rev-vdW-DF2 gives the splitting of adsorbed SiF into fluorine and silicon adatoms on the CoSi2(110) face with a mixed cobalt and silicon termination a breaking F-Si bond distance at the TS of 1.85 Å, a TS imaginary mode frequency with a frozen slab (absolute value) of 114 1/cm, a q_ads(TS), net Bader charge of -0.11 e and a ZPE(TS) − ZPE(reactant state) of -0.04 eV.